We ran r2SCAN+rVV10 on P42/mbc PdSe(001) on I4/mmm Rb2HgO2(001) and found that its work of separation is 0.651 J/m², its shortest distance across is 2.06 Å and its interface dipole is 2.78 eV.
When an orthorhombic cobalt monoboride (110)/cubic titanium nitride (100) junction is calculated with r2SCAN+rVV10, the work of separation is 2.69 J/m², the shortest distance across is 1.50 Å and the contact potential is 2.48 eV.